Computed values

formula & symmetry & theory & remark & E_f [eV atom⁻¹] \\
\hline
tetragonal BaSr₂Cd & I4/mmm & optB86b-vdW & doubtful: it includes the strain energy of another functional's geometry & -0.2 \\